First-principles data

[r²SCAN] Ta2GaB [#194]: reflectivity at 450 nm = 43 %, reflectivity at 550 nm = 46 %, reflectivity at 633 nm = 48 %, reflectivity at 650 nm = 49 %
[r²SCAN] CoPt5Zn4 [P4/mmm]: EFG tensor eigenvalue Vzz for Co = -6.05 ×10²¹ V/m², ηQ(Co) = 0.00, magnitude of the Co quadrupole coupling constant = 61.5 MHz, highest nuclear quadrupole resonance frequency of cobalt = 13.2 MHz